Computed values

RPBE predicts that the Σ7 (41-50)[0001] symmetric tilt grain boundary in hcp Ru (remark: not checked against measurements) has a W_sep of 4.05 J/m².
DFT (PBEsol) predicts that the Σ13 (510)[001] symmetric tilt grain boundary in rock-salt MgO (remark: not checked against measurements) has a W_sep of 1.01 J/m².
r2SCAN meta-GGA predicts that the Σ13 (510)[001] symmetric tilt grain boundary in CsCl-type RhAl (remark: not checked against measurements) has a W_sep of 3.78 J/m².
RPBE predicts that the (31-43) twin boundary in Mg-type Zr (remark: not checked against measurements; the work of separation may be too high; may not be converged; may depend on the cell's size; the boundary is a wide layer) has a W_sep of 2.58 J/m².
RPBE predicts that the metal-to-metal interface of bcc Mo(110) with an interfacial S dose of 3.6 × 10¹⁴ at/cm² (stack order bottom → top, close-packed rows ∥) (remark: the same calculation in r2SCAN missed its lab check; an idealized interface) has a work of separation at the weakest cut of 3.65 J/m².
r2SCAN meta-GGA predicts that a Σ33 symmetric tilt boundary with boundary plane (225) and tilt axis [1-10] in CsCl-structured IrAl (remark: not checked against measurements) has a W_sep of 3.70 J/m².
DFT (PBEsol) predicts that the (871)[-111] symmetric tilt CSL boundary (Σ = 57) in BCC Ta (remark: not checked against measurements; may depend on the cell's size) has a W_sep of 4.51 J/m².
RPBE gives the (431) symmetric tilt boundary with a Σ13 misorientation about [-111] in face-centred cubic Au (remark: not checked against measurements; may depend on the cell's size) a W_sep of 0.98 J/m².
DFT (PBEsol) predicts that the (10-12) twin boundary of WC-structured TaN (remark: not checked against measurements) has a W_sep of 5.58 J/m².
r2SCAN meta-GGA gives the Σ13 (510)[001] symmetric tilt grain boundary in rock-salt TiN (remark: not checked against measurements) a W_sep of 1.44 J/m².
r2SCAN meta-GGA gives the Σ15 (5-12)[11-2] symmetric tilt grain boundary in fcc Al (remark: not checked against measurements) a W_sep of 1.64 J/m².
RPBE gives the Σ11 (441)/(-2-25)[1-10] asymmetric tilt grain boundary in bcc W (remark: not checked against measurements) a W_sep of 4.22 J/m².
RPBE predicts that the asymmetric Σ3 [1-10] tilt boundary joining the (110) and (114) planes of two body-centred cubic niobium grains (remark: not checked against measurements) has a W_sep of 3.14 J/m².
RPBE predicts that the Σ3 (111)[1-10] symmetric tilt grain boundary in rock-salt TiC (remark: not checked against measurements) has a W_sep of 8.15 J/m².
r2SCAN meta-GGA predicts that the Σ35 (513)[11-2] symmetric tilt grain boundary in CsCl-type RuAl (remark: not checked against measurements) has a W_sep of 3.62 J/m².
RPBE gives the fcc Ir(111) / 12.1 N atoms per nm² / fcc Ir(111) junction (listed from the bottom up, close-packed rows parallel, the two leads aligned) (remark: the same calculation in r2SCAN missed its lab check; an idealized interface) a work of separation at the weakest cut of 1.18 J/m².
r2SCAN meta-GGA predicts that the bcc-W(110)/fcc-Cu(111) interface at an interfacial O coverage of 3 atoms nm⁻² (layers listed bottom to top, 14:18 commensurate supercell, up to 1.3% strain, close-packed directions misaligned by 6° between successive crystals) (remark: this method missed its lab check; an idealized interface) has a work of separation at the weakest cut of 2.67 J/m².
r2SCAN meta-GGA predicts that the (31-41) twin boundary in Mg-type Re (remark: not checked against measurements) has a W_sep of 5.33 J/m².
r2SCAN meta-GGA gives the Σ3 (111)[1-10] symmetric tilt grain boundary in fluorite CoSi2 (remark: not checked against measurements; may include another fault beside the boundary; a lower structure may exist; the cut leaves faces that lie above the crystal's plain ones) a W_sep of 3.12 J/m².
RPBE predicts that the fcc Cu(111)/Cu(111) interface with 3 × 10¹⁴ O atoms/cm² between the two sides (bottom-up stacking order, aligned close-packed rows, the two electrodes twinned with respect to each other) (remark: the same calculation in r2SCAN missed its lab check; an idealized interface) has a work of separation at the weakest cut of 1.66 J/m².
DFT (PBEsol) predicts that the Σ65 (810)[001] symmetric tilt grain boundary in fcc Rh (remark: not checked against measurements) has a W_sep of 4.23 J/m².
r2SCAN meta-GGA gives the Σ29 (520)[001] symmetric tilt grain boundary in diamond-cubic C (remark: not checked against measurements) a W_sep of 8.13 J/m².
DFT (PBEsol) predicts that the (11-23)[1-100] symmetric tilt grain boundary in AlB2-type TiB2 (remark: not checked against measurements) has a W_sep of 4.82 J/m².
RPBE predicts that the (11-26) twin boundary of WC-structured MoP (remark: not checked against measurements) has a W_sep of 2.50 J/m².